Simulation summary

orthorhombic Pt4ZnCd2Al [Fmm2] was studied in HSE06, where its average DOS within approximately ±0.4 eV of the Fermi level equals 0.201 states/eV per atom and its mixing energy relative to Pt4Zn3Al and Pt4Cd3Al in the I4/mmm structure equals 47.87 meV/atom. Chromium at the aluminum position in fluorite-type platinum dialuminide [Fm-3m] (site fraction 1/16) was studied in PBEsol, where its average DOS within approximately ±0.4 eV of the Fermi level equals 0.412 states/eV per atom, its spin polarization near the Fermi level equals -1.76 %, its net spin magnetization integrated over the cell equals 3.395 μB and its largest on-site spin moment equals 3.033 μB. triclinic SnMoS2Se2 [P1] was studied in rVV10, where its average DOS within approximately ±0.4 eV of the Fermi level equals 0.467 states/eV per atom. Potassium at the strontium position in tetragonal SrRuCoAs2 [I-4m2] (site fraction 1/5) was studied in HSEsol, where its average DOS within approximately ±0.4 eV of the Fermi level equals 0.248 states/eV per atom. Gallium at the platinum position in tetragonal Pt2Cu3 [P4_2/m] (site fraction 1/12) was studied in PBEsol, where its average DOS within approximately ±0.4 eV of the Fermi level equals 0.518 states/eV per atom. monoclinic Ta7Mo [P2/m] was studied in MGGAC, where its average DOS within approximately ±0.4 eV of the Fermi level equals 1.101 states/eV per atom. hexagonal Ti4C2SbP [P-6m2] was studied in MS-PBEl, where its average DOS within approximately ±0.4 eV of the Fermi level equals 0.475 states/eV per atom. Within HSEsol, NbAl17 [R3m] is found to have an average DOS within approximately ±0.4 eV of the Fermi level of 0.317 states/eV per atom. Germanium at the carbon position (site 2 of 2) in orthorhombic Ti4C3O [Cmmm] (site fraction 1/12) was studied in r2SCAN+SOC, where its average DOS within approximately ±0.4 eV of the Fermi level equals 0.337 states/eV per atom. Within r2SCAN, HfTa3V8 [P3m1] is found to have an average DOS within approximately ±0.4 eV of the Fermi level of 1.205 states/eV per atom. Within HSE06, copper at the cobalt position in cubic ScCo4Al [F-43m] (site fraction 1/16) (remark: doubtful: the cells may be in different spin or electronic states, so their differences needn't come from the stated change) is found to have an average DOS within approximately ±0.4 eV of the Fermi level of 0.341 states/eV per atom, a spin polarization near the Fermi level of 4.56 %, a net spin magnetization integrated over the cell of 23.09 μB and a largest on-site spin moment of 1.851 μB. Within MS0, zirconium at the titanium position (13-fold site) in tetragonal Ti4MnAu3 [P4/mmm] (with 25% zirconium) is found to have an average DOS within approximately ±0.4 eV of the Fermi level of 0.696 states/eV per atom, a spin polarization near the Fermi level of 6.65 %, a net spin magnetization integrated over the cell of 1.935 μB and a largest on-site spin moment of 0.763 μB.